Computed values

Ir1 Ni1 Si2 [Pmn21]; LDA; density of states within about 0.4 eV of the Fermi energy: 0.217 states/eV per atom
Fe1 Mn1 Ni1 [P3m1], (11-20) facet, d_slab = 6.1 Å; GGA-PBE (remark: doubtful: it includes the strain energy of another functional's geometry); surface energy per unit area: 2.86 J/m^2
Al2 N5 Sc3 [Immm]; GGA-PBEsol; formation enthalpy: -1.73 eV per atom
Al3 Rh1 Ru2 [P-3m1]; rVV10; average volume per atom: 13.8 A^3/atom
Ge6 Si5 Sn1 [Pm]; GFN1-xTB (tight binding) (remark: doubtful: the gap is so narrow that the bands may be inverted); effective mass of electrons: 0.34 m_0
Hf3S3Te2Se [C2/m]; PBE+D3(BJ); density of states within about 0.4 eV of the Fermi energy: 0.226 states/eV per atom; ΔE_mix vs. P-3m1 HfSSe and P-3m1 HfSTe: 5.730 meV atom⁻¹
CdI2-type HfSe2, two-dimensional structure, N = 4 layers; r2SCAN+rVV10; IP: 5.78 eV
Bi2Te3, S substituting for Te (6-fold site) in a sheet, 1 in 21; GGA-PBE; substitution energy: -0.06 eV